When a nearest-neighbor Ga_Zn–Va_Zn pair in InGaZnO4 (IGZO) (P2/m, #10) (Ga and Zn ordered in rows, charge 0, spin 1/2, about Cs symmetry, nucleus: Ga with 5 O at 1.86 to 2.15 Å, 4.47 Å from the atom with the most spin, mean of 2 alike) is calculated with r2SCAN on HSE06 geometries (remark: this charge is never the stable one; the isotropic part lacks core polarization; in a test radical the isotropic part was over 25% off the all-electron value), the A_iso(⁶⁹Ga) is -10.4 MHz and the axial hyperfine coupling constant b of ⁶⁹Ga (with A∥ = a + 2b) is 0.40 MHz. We ran DD-PBE0 on HSE06 geometries on a Ti_i center in GaN (gallium(III) nitride) (charge +1, spin 3/2, about C3v symmetry, nucleus: Ga with 4 N at 1.92 to 1.95 Å, 4.08 Å from the atom with the most spin, mean of 3 alike) (remark: the ground state is unsure; the isotropic part lacks core polarization) and found that its A_iso(⁶⁹Ga) is -7.26 MHz and its axial hyperfine coupling constant b of ⁶⁹Ga (with A∥ = a + 2b) is -0.59 MHz. We ran PBEsol on HSE06 geometries on a nearest-neighbor C_O–F_O pair in monoclinic gallia (charge 0, spin 1/2, on the O site with 3 Ga at a mean 1.91 Å and the O site with 3 Ga at a mean 1.87 Å, about C1 symmetry, nucleus: Ga with 3 O at 1.87 to 1.91 Å and 1 C at 1.89 Å, 1.89 Å from the atom with the most spin) (remark: this charge is never the stable one; the isotropic part lacks core polarization) and found that its A_iso(⁶⁹Ga) is -167 MHz and its axial hyperfine coupling constant b of ⁶⁹Ga (with A∥ = a + 2b) is 6.41 MHz. When a vacancy of Ga in zinc-blende GaAs (F-43m) (charge -2, spin 1/2, about C3v symmetry, nucleus: Ga with 4 As at 2.44 to 2.49 Å, 5.97 Å from the atom with the most spin, mean of 3 alike) is calculated with r2SCAN on HSE06 geometries (remark: sensitive to the k-mesh; the isotropic part lacks core polarization; in a test radical the isotropic part was over 25% off the all-electron value), the A_iso(⁶⁹Ga) is 33.0 MHz and the axial hyperfine coupling constant b of ⁶⁹Ga (with A∥ = a + 2b) is 5.05 MHz.